Calculated properties

Tm(OH)2Cl (100) in P21/m, #11, outermost layer O, subsurface H, from the bulk band edges by r²SCAN+rVV10 (remark: 4f levels left out) => ionization potential 7.41 eV
Mg2CdO3 (33-1) in Cc, #9, outermost layer O, subsurface Mg2CdO, from the bulk band edges by HSE06 => ionization potential 6.63 eV
FeAl2 (001) in Fddd, #70, outermost layer FeAl2, subsurface FeAl2, from the bulk band edges by r2SCAN => ionization potential 4.55 eV
SrTa4O11 (11-20) in P6322, #182, outermost layer 2 O, subsurface half a plane of O, 2 Ta, TaO2 and 2 O, from the bulk band edges by r2SCAN => ionization potential 8.09 eV
CdI2-type cobalt(II) bromide (10-11), outermost layer Br, subsurface Co, from the bulk band edges by HSE06 => ionization potential 7.92 eV
GaV2O5 (01-1) in P-1, #2, outermost layer Ga, subsurface half a plane of O, O and V, from the bulk band edges by HSE06 => ionization potential 5.11 eV
SrCrP2O7 (011) in P21/c, #14, outermost layer Sr, subsurface half a plane of O, Cr and O, from the bulk band edges by r²SCAN+U => ionization potential 3.77 eV
YCuOTe in P4/nmm, (101) surface, ending in Te over CuO, from the bulk band edges by HSE06 => ionization potential 5.22 eV
CsBiGeS4 in P21/c, (100) surface, ending in BiS2 over S, from the bulk band edges by r²SCAN+rVV10 => ionization potential 5.70 eV
GdTi2O5 (101) in Pbam, #55, outermost layer Ti, subsurface GdO2, pattern: 1 of 2 that end so, from the bulk band edges by r²SCAN+U => ionization potential 3.18 eV
Cu2NiO3 (100) in Pmmn, #59, outermost layer Cu2NiO3, subsurface Cu2NiO3, from the bulk band edges by HSE06 => ionization potential 5.64 eV
defect chalcopyrite zinc gallium selenide (102) in I-4, #82, outermost layer Se, subsurface ZnGa2Se3, from the bulk band edges by r2SCAN => ionization potential 6.30 eV
Mg2Si2AsP3 in C2, (100) surface, ending in half a plane of AsP over MgSi, from the bulk band edges by HSE06 => ionization potential 6.05 eV
HfOS in P213, (111) surface, ending in 3 S over 3 Hf, from the bulk band edges by HSE06 => ionization potential 7.66 eV
NbVO4 (310) in I41md, #109, outermost layer 2 O, subsurface 2 O, NbV and 2 O, from the bulk band edges by r²SCAN+U => ionization potential 6.07 eV
NaPr2OsO6 (010) in P21/c, #14, outermost layer O, subsurface O, from the bulk band edges by HSE06 (remark: 4f levels left out) => ionization potential 5.87 eV
AuSb2F12 (101) in P-1, #2, outermost layer 2 F, subsurface F, from the bulk band edges by r²SCAN+rVV10 => ionization potential 9.24 eV
Ba2Cu2CoO2S2 (101) in I4/mmm, #139, outermost layer CoO, subsurface S, from the bulk band edges by HSE06 => ionization potential 4.77 eV
bismuth oxysulfide (103) in I4/mmm, #139, outermost layer O, subsurface Bi, from the bulk band edges by r2SCAN => ionization potential 5.30 eV
BaAlSiH in P3m1, (10-10) surface, ending in AlH over Si, from the bulk band edges by r2SCAN => ionization potential 5.70 eV
LiGaCl4 in P21/c, (010) surface, ending in 2 Cl (out of GaCl3) over GaCl (out of GaCl3), Cl, Li, Li, Cl, GaCl3, GaCl3 and Cl, from the bulk band edges by r2SCAN => ionization potential 8.45 eV
sodium orthothioborate (10-1) in C2/c, #15, outermost layer Na, subsurface S, from the bulk band edges by HSE06 => ionization potential 5.38 eV
Mg3PtO2(BO3)2 in C2/m, (100) surface, ending in O over Mg, O and B, from the bulk band edges by HSE06 => ionization potential 7.61 eV
La2Zn2O5 (001) in Pnma, #62, outermost layer 2 O, subsurface 2 O, O and Zn, from the bulk band edges by r2SCAN => ionization potential 4.40 eV